{"compound": "NbSi2", "space_group": "P6222", "system": "molybdenum diffusion by exchange with a vacancy, substituting for Nb, as a complex with a vacant Nb site", "method": "r2SCAN meta-GGA", "remark": "not checked against measurements; an upper bound; activation energies built on it missed their lab check", "migration barrier (along [001]) [eV]": 5.20, "upper bound on the migration barrier (in all three dimensions) [eV]": 5.30, "top of the highest hop in which the guest moves (above the lowest guest-vacancy pair) [eV]": 5.17}
{"compound": "Si2Ti", "space_group": "Cmcm", "system": "Nb_i migration, b > c > a", "method": "optB86b-vdW on r2SCAN geometries", "remark": "not checked against measurements", "migration barrier (within the (010) plane) [eV]": 2.01, "migration barrier (in all three dimensions) [eV]": 3.20, "solution energy at the highest saddle (against bulk Nb) [eV]": 6.21, "energy of the true interstitial above the lowest form, where it takes a host atom's site [eV]": 0.84, "migration barrier as a true interstitial, never resting on a host atom's site [eV]": 2.24}